Computed values

wurtzite gallium nitride, Sc-Sc pair (Sc_Ga–Sc_Ga), charge 0, atom: N with 2 Ga at 1.93 Å and 2 Sc at 2.05 to 2.06 Å, 2.0 Å from the defect by r²SCAN => ground-state partial charge on nitrogen from Bader analysis -1.71 e, change in N Bader charge relative to the perfect crystal -0.10 e
clean β-Si₃N₄(0001) surface, N atom (in C2H6N; bonded to 2 C, and to Si of the surface) of reacted Ti(NMe2)4 (split into C6H18N3Ti (on N and Si) and C2H6N (on Si)), coverage 0.67 per nm² by r2SCAN on r2SCAN+rVV10 geometries (remark: the surface is metastable, as it has a lower form; other products may be lower) => Bader effective charge of nitrogen in the ground state -1.52 e, Bader atomic charge q(N) in the core-hole final state, hole charge counted -1.32 e, increase in the adsorbate's Bader electron population with the core hole (an overestimate of the charge transfer) 0.21